DFT results

Q: What does r²SCAN give for rhombohedral Ba2AuAs (R3m)?
A: The energy relative to the Fm-3m phase is 65.09 meV per atom.